Calculated properties

According to HISS, AlBNP (space group Pmm2) (+1.2% uniaxial strain along [001]) has a calculated band gap of 0.00 eV. At the MACE-MPA-0 (machine-learned potential) level, Al5AsSb4 (space group R3m) (+0.75% shear strain between [0001] and [11-20]) shows a lowest optical phonon at the zone centre (negative if imaginary) of 37.73 cm⁻¹. According to optB86b-vdW, V2Ag2C (space group R-3m) has a formation energy of -0.21 eV/atom. According to HSE, Ta2NbSi2 (space group P4/mbm) (remark: without LO-TO splitting) has a highest zone-center phonon frequency of 480 cm-1. At the MS2 level, Sc2Ag3 (space group I4/mmm) (at 2.5 GPa) shows a calculated band gap of 0.00 eV. At the Stillinger-Weber (force field) level, CdZn4SeTe4 (space group R3m) (-2.4% biaxial strain in the (10-10) plane) shows an energy relative to the unstrained cell of 9.308 meV/atom and a mean in-plane stress, positive in tension of -2.300 GPa. At the r²SCAN level, Pd5CdSe (space group P4/mmm) (on the lattice of Pd5InSe) shows a density of states within about 0.2 eV of the Fermi level of 0.303 states/eV per atom. At the r²SCAN level, ScGaAlN3 (space group I4mm) (+3% biaxial strain in the (110) plane) shows a volume of 10.2 Å³/atom. At the r²SCAN level, Zn2SnSiO6 (space group R3) (+3.6% biaxial strain in the (11-20) plane, other dimensions held) shows a static dielectric constant of 24.2. According to optB88-vdW, VMoN (space group P4/nmm) has a density of states within about 0.2 eV of the Fermi level of 0.616 states/eV per atom. At the PET-OMat-S (machine-learned potential) level, Y4SiGeS2 (space group I-4m2) shows an elastic constant C44 of 33.73 GPa, a Poisson's ratio (Hill average) of 0.228, a longitudinal speed of sound in a polycrystal of 5.425 km/s, a transverse speed of sound in a polycrystal of 3.219 km/s and an elastic Debye temperature of 371.9 K. At the r²SCAN level, FrScSe2 (space group R-3m) shows a lowest optical phonon at the zone centre (negative if imaginary) of 51.03 cm⁻¹, a mean electronic relative permittivity of 6.065, a long-wavelength refractive index (mean over directions) of 2.463 and a birefringence (extraordinary less ordinary index) of -0.218. According to GGA-PBEsol, TiW2NbC2 (space group Pm) has a longitudinal speed of sound in a polycrystal of 6.313 km/s, a transverse speed of sound in a polycrystal of 3.571 km/s and an elastic Debye temperature of 507.4 K. At the mBEEF level, NiAs-type NbS (space group P63/mmc) (-2% uniaxial strain along [1-100]) shows a density of states within about 0.2 eV of the Fermi level of 0.620 states/eV per atom, a mean Fermi velocity of 5.623 10⁵ m/s, an energy relative to the unstrained cell of 3.293 meV/atom and a uniaxial stress, positive in tension of -3.511 GPa. Experiment gives unstrained SiC (phase not stated) a band gap of 2.86 eV (indirect). According to HSEsol, 27R-SiC (space group R3m) (+1.6% biaxial strain in the (0001) plane, other dimensions held) has a calculated band gap of 2.78 eV. According to r²SCAN, LaCN2Br (space group P21/m) has a formation energy of -1.38 eV/atom. According to rev-vdW-DF2, MnIr8 (space group I4/mmm) has a density of states within about 0.2 eV of the Fermi level of 0.863 states/eV per atom, a spin polarisation near the Fermi level of 1.67 % and a largest spin moment on one atom of 2.306 μB. At the HSE level, In3SbS3 (space group Cm) shows a formation energy of -0.48 eV/atom. According to r²SCAN, Sr3CaAu4P4 (space group C2/m) has a highest zone-centre vibration of the computed cell of 307.9 cm⁻¹ and an energy of mixing from SrAuP and CaAuP in the P63/mmc structure of 5.080 meV/atom. At the GGA-PBEsol level, InAl5P3Bi3 (space group P3m1) shows a shear modulus (Hill average) of 22.03 GPa, a Young's modulus (Hill average) of 58.06 GPa, an elastic constant C11 of 83.99 GPa, an elastic constant C12 of 37.56 GPa, an elastic constant C13 of 32.77 GPa and an elastic constant C33 of 105.8 GPa. At the GGA-PBEsol level, BaCuAl3 (space group I4mm) shows a phonon-limited resistivity at 300 K of 22.7 μΩ cm. According to OFR2, VPt (space group P4/nmm) has a density of states within about 0.4 eV of the Fermi level of 0.880 states/eV per atom. At the r²SCAN level, Mg2SiS4 (space group Fd-3m) shows a lowest optical phonon at the zone centre (negative if imaginary) of 112.6 cm⁻¹, a mean electronic relative permittivity of 5.287, a long-wavelength refractive index (mean over directions) of 2.299 and a birefringence (extraordinary less ordinary index) of 0.000. According to MACE-MPA-0 (machine-learned potential), InGaY4P6 (space group Cm) (remark: doubtful: the cell is unstable against strain in DFT) has a shear modulus (Hill average) of 19.01 GPa, a Young's modulus (Hill average) of 51.58 GPa, a Poisson's ratio (Hill average) of 0.356, a longitudinal speed of sound in a polycrystal of 4.733 km/s, a transverse speed of sound in a polycrystal of 2.236 km/s and an elastic Debye temperature of 251.5 K.